| crystal | case | method | remark | Voronoi spin population of the atom [electrons] | p contribution to the site's PAW-sphere spin magnetisation [electrons] | d-projected spin magnetization within the atom's PAW sphere [electrons] |
|---|---|---|---|---|---|---|
| ferroelectric orthorhombic HfO2 | C atom occupying an O lattice site adjacent to a Si atom occupying a Hf lattice site, charge +1, spin 1/2, on the O site with 4 Hf at a mean 2.18 Å, about C1 symmetry, nucleus: Hf with 6 O at 1.99 to 2.28 Å and 1 C at 2.35 Å, 2.35 Å from the atom with the most spin | hybrid DFT (HSE06) | the electron may be partly the host's own | -0.003 | -0.001 | -0.004 |